First-principles data

HSE gives interstitial H atom in the vicinity of the a-HfO2/a-In2O3 interface (distance to interface 1 = 4.9 Å, in a-In2O3, CN(O) = 1 at q = +1, CN(In) = 1 at q = -1) (remark: one site in one model; one charge is only metastable; this method missed its lab check) a Fermi level above the amorphous In2O3 VBM at which charge states +1 and -1 have equal formation energy of 3.89 eV, a (+1/-1) charge transition level below the CBM of amorphous In2O3 of -1.86 eV, a Fermi level above the amorphous HfO2 VBM at which charge states +1 and -1 have equal formation energy of 4.11 eV and a (+1/-1) charge transition level below the CBM of amorphous HfO2 of 1.44 eV.